DFT results

We ran r²SCAN on tetragonal Ti₄AgGa₅ (space group P4/mmm, tetragonal) and found that its Ti–Ga nearest-neighbor distance is 2.76 Å and its nearest-neighbour Ag–Ag distance is 2.82 Å.

We ran r²SCAN on hexagonal CePdSi (space group P6₃/mmc, hexagonal) and found that its Pd–Si nearest-neighbor distance is 2.46 Å and its Ce–Pd nearest-neighbor distance is 3.19 Å.

When trigonal Ti₃NbIn₂N₂ (space group P3m1, trigonal) is calculated with r²SCAN, the Ti–N nearest-neighbor distance is 2.06 Å, the Nb–N nearest-neighbor distance is 2.20 Å and the Ti–In nearest-neighbor distance is 2.98 Å.

We ran r2SCAN+rVV10 on Cs2ZnTeS (space group P21/m) and found that its Zn–S nearest-neighbor distance is 2.18 Å, its Zn–Te nearest-neighbor distance is 2.65 Å and its Cs–S nearest-neighbor distance is 3.35 Å.

When orthorhombic CuInCrS₄ (space group Imma, orthorhombic) is calculated with r²SCAN, the Cu–S nearest-neighbor distance is 2.27 Å, the Cr–S nearest-neighbor distance is 2.41 Å and the In–S nearest-neighbor distance is 2.58 Å.

When Pt2Te3Se (space group C2/m) is calculated with r2SCAN+rVV10, the Pt–Se nearest-neighbor distance is 2.58 Å and the Pt–Te nearest-neighbor distance is 2.67 Å.

When Na4Pd3O8 (space group R-3m) is calculated with r²SCAN, the Pd–O nearest-neighbor distance is 2.02 Å and the Na–O nearest-neighbor distance is 2.22 Å.

When monoclinic NaTi₂Cl₆ (space group C2/m, monoclinic) is calculated with r2SCAN+U, the Ti–Cl nearest-neighbor distance is 2.46 Å and the Na–Cl nearest-neighbor distance is 2.79 Å.

When tetragonal Ti₂CoIr₂CuAl₂ (space group P-4m2, tetragonal) is calculated with r²SCAN, the Ti–Co nearest-neighbor distance is 2.60 Å, the Ti–Ir nearest-neighbor distance is 2.60 Å, the Co–Al nearest-neighbor distance is 2.61 Å, the Cu–Al nearest-neighbor distance is 2.61 Å and the Ir–Al nearest-neighbor distance is 2.61 Å.

We ran r²SCAN on orthorhombic Y₂P (space group Pnma, orthorhombic) and found that its Y–P nearest-neighbor distance is 2.79 Å.

When orthorhombic Li₅CoF₈ (space group Cmmm, orthorhombic) is calculated with r2SCAN+U, the Co–F nearest-neighbor distance is 1.84 Å and the Li–F nearest-neighbor distance is 1.91 Å.

We ran r2SCAN+rVV10 on monoclinic Rb₆Sn₅I₆F₁₀ (space group C2/m, monoclinic) and found that its Sn–F nearest-neighbor distance is 2.06 Å, its Rb–F nearest-neighbor distance is 2.74 Å and its Sn–I nearest-neighbor distance is 3.14 Å.

When SrRh6Bi4 (space group P-6m2) is calculated with r²SCAN, the Rh–Bi nearest-neighbor distance is 2.67 Å and the Sr–Bi nearest-neighbor distance is 3.30 Å.

We ran r2SCAN+rVV10 on monoclinic Cs₂NaSe₂ (space group C2/m, monoclinic) and found that its nearest-neighbour Se–Se distance is 2.41 Å, its Na–Se nearest-neighbor distance is 2.83 Å and its Cs–Se nearest-neighbor distance is 3.40 Å.

We ran r2SCAN+rVV10 on monoclinic SrPdBr₅ (space group C2/c, monoclinic) and found that its Pd–Br nearest-neighbor distance is 2.46 Å and its Sr–Br nearest-neighbor distance is 3.05 Å.

We ran r2SCAN+rVV10 on triclinic Rb₂Ag₂ZrSeS₃ (space group P1, triclinic) and found that its Zr–S nearest-neighbor distance is 2.42 Å, its Ag–S nearest-neighbor distance is 2.56 Å, its Zr–Se nearest-neighbor distance is 2.56 Å and its Rb–S nearest-neighbor distance is 3.47 Å.

When VNi14Zn (space group P4/mmm) is calculated with r²SCAN, the nearest-neighbour Ni–Ni distance is 2.45 Å, the Ni–Zn nearest-neighbor distance is 2.48 Å and the V–Ni nearest-neighbor distance is 2.48 Å.

We ran r2SCAN+rVV10 on trigonal RbYZnCl₆ (space group P-31c, trigonal) and found that its Zn–Cl nearest-neighbor distance is 2.47 Å, its Y–Cl nearest-neighbor distance is 2.64 Å and its Rb–Cl nearest-neighbor distance is 3.23 Å.

When monoclinic Sr₂LaPuO₆ (space group P2₁/c, monoclinic) is calculated with r²SCAN, the Pu–O nearest-neighbor distance is 2.13 Å, the La–O nearest-neighbor distance is 2.38 Å and the Sr–O nearest-neighbor distance is 2.50 Å.